DFT results

Within BEEF-vdW, MgCdTe2 (R3m) (-3% uniaxial strain along [0001], other dimensions held) is found to have a strain energy per atom of 6.001 meV atom⁻¹ and a longitudinal stress in uniaxial tension (+) or compression (−) of -1.684 GPa.

Within HSE06, Hg2Zn3S2Te3 (R3m, No. 160) (+4.5% shear strain between [1-100] and [11-20]) is found to have a strain energy per atom of 4.167 meV atom⁻¹ and a shear stress τ of 1.042 GPa.

Within PET-OMat-S (machine-learned potential), In2Ga2As3Sb (P3m1) (+1% biaxial strain in the (0001) plane, other dimensions held) is found to have a strain energy per atom of 1.855 meV atom⁻¹ and a mean in-plane stress (negative in compression) of 1.023 GPa.

Rh4Sn3Pb5 intermetallic (P-43m, No. 215) (+1.2% uniaxial strain along [110]) was studied in SevenNet-l3i5 (machine-learned potential), where its strain energy per atom equals 0.390 meV atom⁻¹ and its longitudinal stress in uniaxial tension (+) or compression (−) equals 0.437 GPa.

aluminum arsenide (P42/mnm, No. 136) (-2.4% uniaxial strain along [110]) was studied in GFN1-xTB (tight binding), where its strain energy per atom equals 2.110 meV atom⁻¹ and its longitudinal stress in uniaxial tension (+) or compression (−) equals -1.172 GPa.

AlB2-type TaB2 (P6/mmm) (+2.4% biaxial strain in the (10-10) plane, other dimensions held) was studied in PET-MAD-S 1.6 (machine-learned potential), where its strain energy per atom equals 18.75 meV atom⁻¹ and its mean in-plane stress (negative in compression) equals 13.15 GPa.

Within PBEsol, Mg2Hg3Se3Te2 (R3m, No. 160) (+3% biaxial strain in the (0001) plane) is found to have a strain energy per atom of 12.55 meV atom⁻¹ and a mean in-plane stress (negative in compression) of 2.174 GPa.

wolframite-type InVO4 (P2/c) (-0.75% biaxial strain in the (100) plane) was studied in PET-OMat-S (machine-learned potential), where its strain energy per atom equals 0.931 meV atom⁻¹ and its mean in-plane stress (negative in compression) equals -1.747 GPa.

Within LDA, davemaoite (calcium metasilicate) (Pm-3m, No. 221) (+3% biaxial strain in the (110) plane) is found to have a strain energy per atom of 25.93 meV atom⁻¹ and a mean in-plane stress (negative in compression) of 15.17 GPa.

PdNiGe (P4/nmm) (+0.5% uniaxial strain along [110]) was studied in PET-OMat-S (machine-learned potential), where its strain energy per atom equals 0.193 meV atom⁻¹ and its longitudinal stress in uniaxial tension (+) or compression (−) equals 0.889 GPa.

cubic perovskite strontium metasilicate (-0.8% uniaxial strain along [110]) was studied in rigid-ion Morse (force field), where its strain energy per atom equals 0.475 meV atom⁻¹ and its longitudinal stress in uniaxial tension (+) or compression (−) equals -1.836 GPa.

Sc6SiGeC2 (Fm-3m, No. 225) (+1.6% biaxial strain in the (001) plane, other dimensions held) was studied in SevenNet-0 (machine-learned potential), where its strain energy per atom equals 5.581 meV atom⁻¹ and its mean in-plane stress (negative in compression) equals 3.035 GPa.

Within SevenNet-l3i5 (machine-learned potential), YAgSe2 (C2/m) (-0.5% biaxial strain in the (010) plane) is found to have a strain energy per atom of 0.296 meV atom⁻¹ and a mean in-plane stress (negative in compression) of -0.363 GPa.

Al3P2As (I-4m2, No. 119) (+2% biaxial strain in the (001) plane) was studied in LDA, where its strain energy per atom equals 6.149 meV atom⁻¹ and its mean in-plane stress (negative in compression) equals 2.329 GPa.

zinc-blende boron phosphide (-3.6% uniaxial strain along [001]) was studied in PET-OMAD-S (machine-learned potential), where its strain energy per atom equals 11.82 meV atom⁻¹ and its longitudinal stress in uniaxial tension (+) or compression (−) equals -8.901 GPa.

2-manganese tetraphosphide (P-1, No. 2) (-1% biaxial strain in the (010) plane) was studied in r2SCAN, where its strain energy per atom equals 3.700 meV atom⁻¹ and its mean in-plane stress (negative in compression) equals -4.184 GPa.

antifluorite dimagnesium carbide (+1.5% biaxial strain in the (001) plane) was studied in vdW-DF3-opt1, where its strain energy per atom equals 4.182 meV atom⁻¹ and its mean in-plane stress (negative in compression) equals 4.021 GPa.

Within PBEsol, Zn2HgAsI3 (Pm) (+1.6% biaxial strain in the (010) plane) is found to have a strain energy per atom of 1.785 meV atom⁻¹ and a mean in-plane stress (negative in compression) of 0.519 GPa.

Sr3SSe2 (P-3m1) (+1% uniaxial strain along [1-100], other dimensions held) was studied in r2SCAN, where its strain energy per atom equals 0.790 meV atom⁻¹ and its longitudinal stress in uniaxial tension (+) or compression (−) equals 0.844 GPa.

AlBP2 (R3m, No. 160) (+3.6% shear strain between [1-100] and [0001]) was studied in r2SCAN, where its strain energy per atom equals 4.350 meV atom⁻¹ and its shear stress τ equals 2.393 GPa.

Within PBEsol, AlInWO6 (aluminum indium tungsten oxide) (P312, No. 149) (+1% biaxial strain in the (10-10) plane) is found to have a strain energy per atom of 2.602 meV atom⁻¹ and a mean in-plane stress (negative in compression) of 3.924 GPa.

Ba4SSe3 (Cmmm, No. 65) (+2.4% biaxial strain in the (100) plane, other dimensions held) was studied in r2SCAN+SOC, where its strain energy per atom equals 11.47 meV atom⁻¹ and its mean in-plane stress (negative in compression) equals 2.027 GPa.

AgSnSb (silver tin antimonide) (F-43m, No. 216) (+0.75% uniaxial strain along [001]) was studied in PET-OMat-S+D3(BJ) (machine-learned potential), where its strain energy per atom equals 0.226 meV atom⁻¹ and its longitudinal stress in uniaxial tension (+) or compression (−) equals 0.362 GPa.

Within r2SCAN, CuAgGeS2Te (Cm) (-1.5% biaxial strain in the (010) plane) is found to have a strain energy per atom of 3.655 meV atom⁻¹ and a mean in-plane stress (negative in compression) of -1.716 GPa.